First-principles data

NiSeS, sheet by LDA -> work function φ 4.95 eV
TaFe in Pm-3m, (110) surface, 8.6 Å film by HISS (remark: doubtful) -> work function φ 4.54 eV